[DFT-PBE] ZnSiP2 [P3m1]: formation energy per atom = -0.18 eV atom⁻¹ [measured: ZnSiP2 (I-42d): formation enthalpy -123.9 kJ/mol]
[DFT-PBEsol] MgZnO2 [P3m1] (remark: doubtful: it includes the strain energy of another functional's geometry): formation energy per atom = -2.06 eV atom⁻¹
[DFT-PBE] ε-FeSi [P213] (remark: doubtful: it includes the strain energy of another functional's geometry): formation energy per atom = -0.45 eV atom⁻¹ [measured: formation enthalpy -78.5 kJ/mol (298 K)]
[RPBE] Zr3WN4 [P-6m2] (remark: doubtful: it includes the strain energy of another functional's geometry): formation energy per atom = -1.24 eV atom⁻¹
[rev-vdW-DF2] WTaSe2Te2 [P-6m2]: formation energy per atom = -0.43 eV atom⁻¹
[PBE+rVV10L] Mo2S3Se [P3m1]: formation energy per atom = -0.89 eV atom⁻¹
[PET-MAD-S 1.6 (machine-learned potential)] CdCu4S5 [R3m]: formation energy per atom = -0.34 eV atom⁻¹
[PET-MAD-S 1.6 (machine-learned potential)] GeSSe [Pc]: formation energy per atom = -0.36 eV atom⁻¹
[DFT (LDA)] B6N5P [Cm]: formation energy per atom = -1.08 eV atom⁻¹
[LAK] TiNbO4 [Cmmm] (remark: doubtful: it includes the strain energy of another functional's geometry): formation energy per atom = -3.04 eV atom⁻¹
[DFT-PBEsol] TaWS4, isolated sheet: formation energy per atom = -1.06 eV atom⁻¹
[PET-OMAD-S (machine-learned potential)] Ti3Ta2Al11 [P4mm]: formation energy per atom = -0.35 eV atom⁻¹
[rev-vdW-DF2] SnGe3Te4 [Pm]: formation energy per atom = -0.11 eV atom⁻¹
[DFT-PBEsol] Au2ClBr [P4/mmm]: formation energy per atom = 0.31 eV atom⁻¹
[DFT-PBEsol] Tl2LiSbI6 [Fm-3m]: formation energy per atom = -0.70 eV atom⁻¹
[DFT-PBEsol] AgCd2GaS4 [Pmn21]: formation energy per atom = -0.58 eV atom⁻¹
[MACE-MPA-0 (machine-learned potential)] MnSnNSb [P3m1]: formation energy per atom = 0.24 eV atom⁻¹
[vdW-DF-C09] TaVO5 [Pm]: formation energy per atom = -2.70 eV atom⁻¹
[PET-OMAD-S (machine-learned potential)] GaB4As5 [Cm]: formation energy per atom = 0.01 eV atom⁻¹
[PBE+D3] Cd3S2Se [C2]: formation energy per atom = -0.61 eV atom⁻¹
[LAK] Li2BrCl [Imma] (remark: doubtful: it includes the strain energy of another functional's geometry): formation energy per atom = -1.97 eV atom⁻¹
[SCAN] GeSi13 [R3]: formation energy per atom = 0.00 eV atom⁻¹
[MACE-MPA-0+D3(BJ) (machine-learned potential)] La2YScO6 [P3m1]: formation energy per atom = -3.62 eV atom⁻¹
[PBE+U] Cu4FeF7 [F-43m]: formation energy per atom = -1.66 eV atom⁻¹
[PET-MAD-S 1.6 (machine-learned potential)] Ga5AlSb6 [C222]: formation energy per atom = -0.24 eV atom⁻¹
[PET-OMat-S (machine-learned potential)] FeSe [P4/nmm] (remark: doubtful: it includes the strain energy of another functional's geometry): formation energy per atom = -0.27 eV atom⁻¹ [measured: formation enthalpy -75.3 kJ/mol (298 K)]
[PET-OMat-S (machine-learned potential)] Mo5Ni [P-6m2]: formation energy per atom = 0.34 eV atom⁻¹
[DFT-PBE] Ni3Cu3In2 [R-3m]: formation energy per atom = 0.00 eV atom⁻¹
[MACE-MPA-0 (machine-learned potential)] Zr2TiVSi4 [Pmm2]: formation energy per atom = -0.50 eV atom⁻¹
[SCAN] chalcopyrite LiInSe2 [I-42d] (remark: doubtful: it includes the strain energy of another functional's geometry): formation energy per atom = -1.01 eV atom⁻¹
[r²SCAN+rVV10] Re2Se4Cl5 [P1]: formation energy per atom = -0.45 eV atom⁻¹
[DFT-PBE] Cd2SiGeO6 [R3]: formation energy per atom = -1.70 eV atom⁻¹